DFT results

| Compound | Symmetry | System | Theory | Remark | Frequency of the lowest phonon-scattering resonance, sharp or broad, determined from scattering phase shifts [THz] |
|---|---|---|---|---|---|
| wurtzite GaN | P63mc | Ir on Ga's site, charge +2 | HSE06 (partly with r2SCAN force constants) + T-matrix | not checked against measurements; the defect's scattering is probably a little low; a charged defect's resonance can depend on the cell's size; from a small supercell, whose images affect the defect strongly | 2.5 |
| 3C-SiC | F-43m | Cd on Si's site, charge +1, 3 unpaired electrons | r2SCAN + T-matrix | not checked against measurements; the defect's scattering is probably a little low; a charged defect's resonance can depend on the cell's size; leaves out scattering by the defect's spin or reorientation | 3.8 |
| zinc-blende BP | F-43m | interstitial H, charge -1 | r2SCAN + T-matrix | not checked against measurements | 6.5 |
| β-Ga2O3 | - | substitutional P impurity at the Ga site (P_{Ga}), tetrahedral Ga site, charge +2 | HSE06 (partly with r2SCAN force constants) + T-matrix | not checked against measurements; the defect's scattering is probably a little low; a charged defect's resonance can depend on the cell's size | 3.1 |